amorphous InGaZnO4 (cooled at 270 K/ps), O atom (bonded to 3 In and 1 Zn at 1.99 to 2.37 Å), defect-free, quenched sample 3
functional: HSE06 on r²SCAN geometries
remark: such values missed their lab check; a learned potential made the glass
¹⁷O NMR quadrupolar coupling parameter C_Q: -2.63 MHz

amorphous SiO<sub>2</sub> (4.1 OH/nm²), etch step (*O)2SiF2 + HF(g) → (*O)SiF3 + *OH (HF breaking the Si-O back bond), bonded neighbors of one Si in the initial state: F (1.58 Å), F (1.58 Å), O (1.59 Å), O (1.61 Å), lateral cell area 1.45 nm²
functional: ωB97M-V//r²SCAN+rVV10 with a CCSD(T) cluster correction
remark: not checked against measurements; one patch of a glass that a learned potential made; one site of one small amorphous model; the surface is metastable, as it has a lower form
adsorption energy of the unreacted molecule (negative = exothermic): -0.30 eV
product energy with respect to the separated reactants: -0.27 eV

a-HfAl<sub>2</sub>O<sub>5</sub>, reaction Al-O + H2O → Al-OH + H-O of one molecule with one Al-O bond, at one typical 1.75 Å bond of the attacked AlO4 unit, leaving O shared by 1 Al and 2 Hf, its other bonds at 96° and 126° to this one
functional: r²SCAN+rVV10
remark: a learned potential made the glass; other bonds change too; includes a lasting rearrangement of the glass
ZPE correction to the energy of the unreacted molecule next to the bond (relative to the free gas and bare glass): 0.11 eV

hydroxylated α-Al2O3(0001), with 15.3 bridging OH per nm², band of the O-H stretch of OH bonded to two Al (the higher in wavenumber of 2 such; 2 modes per cell) at the reacting site before the step O-H* + HfCl4 → O-HfCl3* + HCl, 1.4 nm² cell
functional: r²SCAN+rVV10
avg. bond length (stretching bonds): 0.957 Å
longitudinal interatomic force constant (Cartesian IFC) of the bond: 51.1 eV/Å²

HfO<sub>2</sub>:Zr (75 cat%) in the monoclinic P21/c phase, fully relaxed, single Zr<sub>24</sub>Hf<sub>8</sub>O<sub>64</sub> SQS
functional: HSE06 on r²SCAN+rVV10 geometries
remark: not checked against measurements
highest occupied level relative to that of the polar Pca2_1 phase, aligned at the anions: 0.01 eV
anion-aligned conduction band edge, with the polar Pca21 phase's conduction band edge as zero: -0.29 eV

monoclinic HfO<sub>2</sub> (P2<sub>1</sub>/c, #14), F incorporated on the O sublattice neighboring C incorporated on the O sublattice, charge +2, spin 1/2, on the O site with 3 Hf at a mean 2.08 Å and the O site with 3 Hf at a mean 2.08 Å, about C1 symmetry, nucleus: F with 3 Hf at 2.15 to 2.25 Å, part of the defect, 2.74 Å from the atom with the most spin
functional: r²SCAN on HSE06 geometries
spin-up minus spin-down electron count in the atom's Voronoi cell: 0.013 electrons

uncovered (111) face of CoSi<sub>2</sub> with a terminal silicon–cobalt–silicon trilayer, O atom (in C2F3O; bonded to C, and to Si of the surface) of reacted CF3COOH (split into OH (on Co and Si) and C2F3O (on Co and Si)), coverage = 0.91/nm2
functional: r²SCAN+rVV10
remark: other products may be lower
length of the O–C bond: 1.31 Å
adsorbate–surface O–Si bond length: 1.77 Å
height h above the top non-H atom of the adsorbate-free slab: 1.6 Å

interstitial hydrogen close to the interface of Al<sub>2</sub>O<sub>3</sub> with the (0001) face of 4H-SiC, 4.9 Å into the amorphous Al2O3 from interface 1, the Si face, (0001), of 4H-SiC against Al2O3, bonded to 1 O at charge +1, bonded to 2 Al at charge -1
functional: HSE06
remark: one site in one model; its depth differs with its charge; this method missed its lab check
ε(+1/-1) − E<sub>VBM</sub>, 4H-SiC: 1.94 eV
E<sub>C</sub> − ε(+1/-1) of 4H-SiC: 1.20 eV
ε(+1/-1) − E<sub>VBM</sub>, a-Al<sub>2</sub>O<sub>3</sub>: 4.00 eV
trap level (+1/-1) below E<sub>C</sub> of a-Al<sub>2</sub>O<sub>3</sub>: 1.44 eV

bond-breaking step CH<sub>3</sub>CH<sub>2</sub>I* → CH<sub>2</sub>CH<sub>2</sub>I* + hydrogen adatom on molybdenum (110) with a preadsorbed CH<sub>2</sub>CHCH<sub>2</sub> density of 2.7 nm⁻², 1.12 nm² surface supercell
functional: rev-vdW-DF2
remark: the barrier may be too high, as the path starts above the reactants' lowest state; the saddle is mainly another motion than the bond's breaking; further bonds break past the saddle
d(C–H) at the transition state for the bond being cleaved: 1.18 Å
imaginary frequency of the transition state (magnitude, rigid slab): 43 1/cm
net Bader charge of the adsorbate at the transition state: -0.43 e
ZPE(TS) − ZPE(reactant state): -0.07 eV

cyclo[C(C(CH<sub>2</sub>)<sub>2</sub>)CH(O)CHC(CH<sub>2</sub>)CHCH]/Ru(0001) adsorption system
functional: rev-vdW-DF2
nearest-neighbour C_ads–Ru_surf distance: 2.13 Å
nearest-neighbour O_ads–Ru_surf distance: 1.98 Å
length of the longest C-C bond within the adsorbed species: 1.54 Å
d(C–O) in the adsorbate: 1.42 Å

β-Si<sub>3</sub>N<sub>4</sub> (0001) with surface densities of 6.0 nm⁻² for NH<sub>2</sub> and 6.0 nm⁻² for NH, Cl atom (in Cl2Si; bonded to Si; one of 2 alike) of reacted SiCl2 (turned into Cl2H2NSi (with NH2 from the slab, on Si)), coverage = 0.67/nm2
functional: r²SCAN+rVV10
remark: other products may be lower
length of the Cl–Si bond: 2.09 Å
height h above the top non-H atom of the adsorbate-free slab: 1.6 Å

aqueous cleavage of the Si-O bond of SiF3-OB(OH)3⁻ (a cluster model of borosilicate glass) by HF with H3O⁺, reactants plus 3 explicit H2O, preformed etchant complex conc. 1 M, associative mechanism
functional: ωB97M-V/SMD//B3LYP-D4
remark: this method missed its lab check; the change with temperature is unreliable
maximum Gibbs energy rise from the reactants or any minimum to a later transition state at 80 °C: 25.7 kJ/mol
log10 k (Eyring, per bond, k in s⁻¹, 80 °C, 1 M preassociated etchant): 9.1

a-InGaZnO (In:Ga:Zn = 1:3:6), Zn atom (bonded to 4 O; to 3 O without the defect; 2.91 Å from the defect) at interstitial H (charge -1; as a hydroxyl; nearest metals Zn at 2.4 Å, Zn at 2.4 Å, In at 2.6 Å, Zn at 2.7 Å and Zn at 2.7 Å)
functional: LAK on r²SCAN geometries
remark: such values missed their lab check; a learned potential made the glass; metals trap two of the electrons, and in HSE06 such forms are almost never as stable as charge +1
electric quadrupole interaction constant C_Q(⁶⁷Zn): 23.7 MHz

SiMe3(NHSiMe3) adsorbed on Si(111), with one CH3 on each top Si atom, coverage 0.87 per nm², intact
functional: r²SCAN+rVV10
remark: not checked against measurements
E<sub>ads</sub> (negative for stable adsorption): -0.43 eV

the second intermediate in the aqueous cleavage of the Si-N bond of SiF3-NHSiH3 (a cluster model of silicon nitride) by water (helped by HF), 3 further explicit waters, etchant at 1 mol/L, associative path; at this point: adduct
functional: ωB97M-V/SMD//B3LYP-D4
Si-N WBO (bond to leaving group): 0.44
intrinsic atomic orbital (IAO) charge on the Si center: 2.01 e
q<sub>IAO</sub>(leaving N): -0.95 e
WBI(Si–O, new bond): 0.73

4H-SiC (P63mc), Ge migration by the vacancy mechanism, path: the lowest for long-range travel within one plane, on Si's site, paired with a vacancy of Si, charge -2
functional: PBEsol
remark: the pair may not be bound; not checked against measurements
migration energy barrier: 2.83 eV